Computed values

With r²SCAN+D4, we obtain for LuSI (Pmmn) a density-of-states mass of the electrons of 1.00 mₑ, an electrons' least distance to the next band, among the states near their edge of 0.27 eV, an electron mass in the lightest direction of 0.34 mₑ, an electron mass in the heaviest direction of 2.72 mₑ, an electrons' distance to the next band at their edge of 0.39 eV and a density-of-states mass of the holes of 0.77 mₑ.

Calculations on Ac2O2Te (I4/mmm) with r²SCAN+rVV10 yield a density-of-states mass of the electrons of 0.48 mₑ, an electron mass in the lightest direction of 0.34 mₑ, an electron mass in the heaviest direction of 1.17 mₑ, an electrons' distance to the next band at their edge of 0.40 eV, a density-of-states mass of the holes of 4.05 mₑ and a hole mass in the lightest direction of 0.44 mₑ.

Calculations on HgBr2 (R-3m) with r²SCAN+D4 yield a density-of-states mass of the electrons of 0.28 mₑ, an electrons' least distance to the next band, among the states near their edge of 3.53 eV, an electron mass in the lightest direction of 0.28 mₑ, an electron mass in the heaviest direction of 0.30 mₑ, an electrons' distance to the next band at their edge of 3.62 eV and a density-of-states mass of the holes of 10.13 mₑ.

Calculations on BiBO3 (R-3c) with r²SCAN yield a density-of-states mass of the electrons of 1.84 mₑ, an electron mass in the lightest direction of 0.79 mₑ, an electron mass in the heaviest direction of 1.13 mₑ, an electrons' distance to the next band at their edge of 0.73 eV, a density-of-states mass of the holes of 0.78 mₑ and a hole mass in the lightest direction of 0.53 mₑ.

With r²SCAN, we obtain for α-CsPbI3 (Pm-3m) a density-of-states mass of the electrons of 0.772 mₑ, an electron mass in the lightest direction of 0.216 mₑ, an electron mass in the heaviest direction of 0.216 mₑ, an electrons' distance to the next band at their edge of 0.00 eV, a density-of-states mass of the holes of 0.161 mₑ and a hole mass in the lightest direction of 0.172 mₑ.

Calculations on SrAl2C2 (P-3m1) with r²SCAN+rVV10 yield a density-of-states mass of the electrons of 1.06 mₑ, an electron mass in the lightest direction of 0.28 mₑ, an electron mass in the heaviest direction of 0.99 mₑ, an electrons' distance to the next band at their edge of 3.85 eV, a density-of-states mass of the holes of 1.76 mₑ and a hole mass in the lightest direction of 0.67 mₑ.

With r²SCAN, we obtain for CaGeO3 wollastonite a density-of-states mass of the electrons of 0.46 mₑ, an electron mass in the lightest direction of 0.46 mₑ, an electron mass in the heaviest direction of 0.48 mₑ, an electrons' distance to the next band at their edge of 1.62 eV, a density-of-states mass of the holes of 9.40 mₑ and a hole mass in the lightest direction of 5.85 mₑ.

With r²SCAN, we obtain for CaSc2O4 (Pnma) a density-of-states mass of the electrons of 1.14 mₑ, an electron mass in the lightest direction of 0.65 mₑ, an electron mass in the heaviest direction of 1.97 mₑ, an electrons' distance to the next band at their edge of 0.51 eV, a density-of-states mass of the holes of 2.79 mₑ and a hole mass in the lightest direction of 1.44 mₑ.

Calculations on MgZn(OH)4 (P-3m1) with r²SCAN+rVV10 yield a density-of-states mass of the electrons of 0.42 mₑ, an electron mass in the lightest direction of 0.38 mₑ, an electron mass in the heaviest direction of 0.53 mₑ, an electrons' distance to the next band at their edge of 2.26 eV, a density-of-states mass of the holes of 12.47 mₑ and a hole mass in the lightest direction of 2.17 mₑ.

Calculations on Tl2BaSe2 (P-3m1) with r²SCAN+rVV10 yield a density-of-states mass of the electrons of 2.04 mₑ, an electron mass in the lightest direction of 0.51 mₑ, an electron mass in the heaviest direction of 1.70 mₑ, an electrons' distance to the next band at their edge of 1.09 eV, a density-of-states mass of the holes of 0.43 mₑ and a hole mass in the lightest direction of 0.45 mₑ.

With r²SCAN, we obtain for SrCaTe2O6 (P-1) a density-of-states mass of the electrons of 2.08 mₑ, an electron mass in the lightest direction of 0.83 mₑ, an electron mass in the heaviest direction of 3.38 mₑ, an electrons' distance to the next band at their edge of 0.20 eV, a density-of-states mass of the holes of 7.03 mₑ and a hole mass in the lightest direction of 2.20 mₑ.

With r²SCAN, we obtain for lenaite (AgFeS2) a density-of-states mass of the electrons of 1.39 mₑ, an electron mass in the lightest direction of 0.98 mₑ, an electron mass in the heaviest direction of 1.87 mₑ, an electrons' distance to the next band at their edge of 0.29 eV, a density-of-states mass of the holes of 1.87 mₑ and a hole mass in the lightest direction of 0.96 mₑ.